First-principles data

Q: What does PET-OMat-S (machine-learned potential) give for triclinic Cr2MoNb2N5 [P1, triclinic]?
A: The bulk modulus is 229 GPa.